Computed values

Q: What does OFR2 give for Ti2NbC in C2/m (remark: doubtful: it includes the strain energy of another functional's geometry)?
A: The enthalpy of formation is -0.5 eV per atom.

Q: What does DFT-LDA give for Ru2CuAl3 in P4/nmm?
A: The electronic density of states near the Fermi level (within about 0.4 eV) is 0.337 states/eV per atom.

Task: estimate the BEEF-vdW result for Ge-site Si in IrCoGe2 in Fm-3m (1/16 substitution) (remark: doubtful: the average over energy may be far from the value at the Fermi level itself, and can even change the other way).
Answer: electronic density of states near the Fermi level (within about 0.4 eV) 0.590 states/eV per atom and spin polarization near EF -26.15 %

Task: estimate the GAM result for a neutral native Fe interstitial in ZnFePO5 in P-1 (simulation box of 32 atoms) (remark: doubtful: the moment doesn't fit the electron count, so bands are partly filled on this k-mesh).
Answer: net magnetic moment of the simulation cell (spin only) 4.23 μ_B and largest atomic spin magnetic moment 3.795 μ_B

Q: What does GAM give for a neutral Cu-on-As antisite in CsCuAs in C2/m (36-atom cell, from the pure elements) (remark: doubtful: it includes the strain energy of another functional's geometry)?
A: The defect formation energy is 1.6 eV.

Task: estimate the r²SCAN result for the (001) surface plane of Ta2Nb2Mn in I4/mmm (t_film = 8.1 Å).
Answer: theoretical electronic band gap 0.0 eV

Task: estimate the r2SCAN+SOC result for the (110) surface plane of Zr2NbRh in P4/mmm (t_film = 7.0 Å).
Answer: electronic density of states near the Fermi level (within about 0.2 eV) 1.545 states/eV per atom

Task: estimate the SevenNet-0 (machine-learned potential) result for Al-site Ga in Ti2Rh2CoCuAl2 in P-4m2 (1/8 substitution).
Answer: energy of substitution 0.4 eV

Q: What does MACE-MPA-0 (machine-learned potential) give for SnGe4Si in Cm?
A: The cell volume per atom is 24 Å3/atom.

Task: estimate the PBEsol+DMFT result for V4AgAuS8 in Cm.
Answer: theoretical electronic band gap 0.0 eV

Task: estimate the WC result for ZrVN2 in P3m1.
Answer: electronic density of states near the Fermi level (within about 0.4 eV) 0.639 states/eV per atom

Q: What does r2SCAN+SOC give for the (110) surface plane of IrRhZnGa in F-43m (t_film = 8.5 Å)?
A: The surface energy per unit area is 1.9 J/m2.

Task: estimate the r²SCAN result for In-site Sn (next to 2 As and 2 Sb) in In3Al3As4Sb2 in Cm (1/9 substitution).
Answer: lattice constant a 15.86 Å, lattice constant b 4.259 Å, lattice parameter c 10.28 Å, average distance from the dopant site to its 4 nearest neighbors 2.731 Å and volumetric strain based on volume per atom 0.726 %

Q: What does optB86b-vdW give for ordered AlAs0.5Sb0.5 in I-42d?
A: The compression modulus is 60 GPa.

Q: What does r²SCAN give for Ni substituting for Pt (site 3 of 3) in Pt5Au in P4/mmm (20% Ni)?
A: The lattice constant a is 2.776 Å, the lattice parameter c is 11.63 Å, the average distance from the dopant site to its 12 nearest neighbors is 2.653 Å and the volumetric strain based on volume per atom is -4.477 %.

Task: estimate the GGA-PBEsol result for Cu-site Zn in CuHfP2 in P4/nmm (1/8 substitution).
Answer: energy of substitution 0.8 eV